## Rh₂HfSn (space group Fm-3m, cubic)
PBE results
mass density: 12.14 g/cm^3
formation energy with respect to competing phases: -34 meV/atom
cohesive energy (E_coh): 6.00 eV per atom
density of states at the Fermi energy: 0.81 per eV per atom

## TiBN (space group Cmcm, orthorhombic)
PBE results
volume: 8.6 Å³/atom

## La₂ICl₂ (space group C2/m, monoclinic), gap: HSE06, wavelength: 589, thickness: 500
r2SCAN+rVV10 with independent particles and HSE06's gap results
ε_∞ (IPA): 9.25

## RuBe₃ (space group P6₃/mmc, hexagonal)
PBE results
shear modulus: 52 GPa
elastic modulus (E): 142 GPa